Calculated properties

| formula | system | theory | remark | change from the bulk in the spacing between cation layers 1 and 2 (counted from the surface, mean of both faces) [%] | change from the bulk in the spacing between cation layers 2 and 3 (counted from the surface, mean of both faces) [%] |
|---|---|---|---|---|---|
| isolated slab with 5 metal-atom layers built from bulk antipolar Pbca HfO2 in the (211) orientation | orientation given for a 10.0 × 5.2 × 5.0 Å bulk cell, each surface carrying 8 adsorbed H2O per 89 Å² | r2SCAN+rVV10 | not checked against measurements | -0.1 | 0.1 |